1. GaInNAs [R3m]: r2SCAN density of states within about 0.2 eV of the Fermi energy 0.085 states/eV per atom
2. WC-type NbN: r2SCAN density of states within about 0.2 eV of the Fermi energy 0.085 states/eV per atom, ΔE relative to P63/mmc -22.36 meV per atom
3. B2 TlMg [Pm-3m]: AM05 density of states within about 0.2 eV of the Fermi energy 0.382 states/eV per atom, average Fermi velocity 13.03 10⁵ m/s
4. Sn2TaS3Se3 [P3m1], external pressure of 0.5 GPa: LDA density of states within about 0.2 eV of the Fermi energy 0.231 states/eV per atom
5. L12 InAg3, +1.6% isotropic strain within the (111) plane: PBE density of states within about 0.2 eV of the Fermi energy 0.318 states/eV per atom, average Fermi velocity 11.70 10⁵ m/s, avg. in-plane stress (+ = tension) 1.221 GPa
6. Cu3Ru2 [R-3m]: PBEsol density of states within about 0.2 eV of the Fermi energy 0.769 states/eV per atom
7. HfZr4N5 [R-3m], +1% biaxial strain in the (0001) plane: PBE density of states within about 0.2 eV of the Fermi energy 0.346 states/eV per atom, strain energy Es 3.049 meV per atom, avg. in-plane stress (+ = tension) 4.170 GPa
8. TlCdHg4Sr2 [R-3m]: PBEsol density of states within about 0.2 eV of the Fermi energy 0.434 states/eV per atom